Computed values

Calculations on In2Ga2SeS2Te (space group Cm, monoclinic) with rVV10 (remark: doubtful: the gap is so narrow that the bands may be inverted) yield an electron effective mass m* of 0.08 m₀.
With LAK, we obtain for Ag3SbTe3 (space group R3c, rhombohedral) (remark: doubtful: it includes the strain energy of another functional's geometry) a formation energy per atom of -0.10 eV/atom.